According to DFT-r2SCAN, ordered Ba$_{0.75}$Sr$_{0.25}$CuO$_{2}$ (Cm, monoclinic) ((010) in-plane biaxial strain of +3%) has an average in-plane stress (σ$_{xx}$ + σ$_{yy}$)/2 (tensile > 0) of 4.753 GPa.